First-principles data

1. Ba4Sn3O10 (I4/mmm, No. 139), lanthanum-on-barium substitution, site 4e at 0 0 0.3, in the growth that favours it most: r2SCAN with HSE06 band edges (remark: further charges may be stable) formation energy at the VBM for charge state +1 -2.60 eV, formation energy at the VBM for charge state 0 0.51 eV
2. Sc2Cr2O7 (C2/m, No. 12): r2SCAN + SOC magnetocrystalline anisotropy coefficient 0.010 MJ/m³, anisotropy energy E_ani 0.0045 meV per magnetic atom
3. Mn3In2O8 (P-1, No. 2): r2SCAN+U worst-axis resistivity scaling figure of merit ρ_0 × λ 198 ×10⁻¹⁶ Ω m², spin polarization of the current 100 %
4. CsNaTiO3 (Cmcm, No. 63), cesium on the sodium site, in the growth that favours it most: r2SCAN with HSE06 band edges formation energy at the VBM for charge state +1 0.66 eV
5. YTa6Cl18 (R-3, No. 148): HSE computed minimum vertical gap between the valence and conduction bands 0.71 eV
6. Ba2AlIrO6 (Fm-3m, No. 225): r²SCAN total DOS at the Fermi energy calculated with SOC 0.22 per eV per atom
7. NiB(010) contact to PbSe(100): r2SCAN+rVV10 with HSE06 band edges (remark: this method failed a lab check: a barrier's change between two metals on one substrate) Schottky barrier height for electrons -0.10 eV
8. Li2SrRu2O7 (I4/mmm, No. 139): r2SCAN + SOC magnetocrystalline anisotropy coefficient -0.39 MJ/m³, anisotropy energy E_ani -0.16 meV per magnetic atom
9. Ni3Pt3Ga2 (Pmmm, No. 47): r2SCAN + SOC theoretical maximum energy product 9 kJ/m³
10. VRh2Pt4 (C2/m): r2SCAN + SOC magnetocrystalline anisotropy coefficient 0.37 MJ/m³, anisotropy energy E_ani 0.23 meV per magnetic atom
11. CaV2(HPO4)(PO4)2 (P2_1/c, No. 14): r2SCAN+U shifted to the HSE06 gap lowest photon energy with direct absorption coefficient α_dir ≥ 10 μm⁻¹ 4.97 eV
12. non-crystalline Ge7Se6Te87: r2SCAN with HSE06's shift computed Tauc optical gap 0.667 eV